Simulation summary

formula, symmetry, system, method, result
V4Ru2Pt3, I4/mmm, -, r²SCAN, largest atomic moment 0.94 μB; magnetisation 0.02 T; size of the spin polarisation at Fermi level 1 %; lead of parallel spins over the best other order -12 meV per magnetic atom
orthorhombic NiIrGe3, #62, -, r²SCAN, density 9.87 g/cm³; energy above competing phases 49 meV/atom; cohesive energy 4.89 eV/atom; states at Fermi level 0.24 per eV per atom
trigonal Pt5Cd2AlSi7, #156, -, r²SCAN, bulk modulus 124 GPa
trigonal Ti3Te2O12, #147, -, r²SCAN, density 4.54 g/cm³; cohesive energy 5.21 eV/atom
HfTiNbC3, Imm2, -, GGA-PBEsol, shear modulus 203 GPa; Young's modulus 489 GPa
orthorhombic KNpO4, #65, -, r²SCAN, magnetic moment 0.00 μB/atom
triclinic InGa3S5, #1, -, r2SCAN+rVV10, formation energy -0.77 eV/atom
LaMg2PN4, I-42m, -, HSE, formation energy -1.08 eV/atom
tetragonal Zr3Ge2O10, #88, -, r²SCAN, formation energy -2.95 eV/atom
triclinic HfH2TeO6, #1, (1-10)-oriented surface, r2SCAN+D4, surface energy 0.85 J/m2
trigonal ZnTiTeO6, #149, -, r²SCAN, formation energy -1.90 eV/atom
La2NiTiO6, P21/c, (010) surface, r²SCAN, surface energy 1.26 J/m2